First-principles data

## ZrCu6Ga6 [#71]
DFT-LDA results
density of states within about 0.4 eV of the Fermi level: 0.257 states/eV per atom

## Ga2Se3 [#12]
HSE06+D3(BJ) results
calculated widest gap near the Fermi level: 1.982 eV
calculated gap between filled and empty levels: 1.982 eV
lab value: Ga2Se3 (β, Cc): band gap 1.96 eV (300 K, indirect, electroabsorption)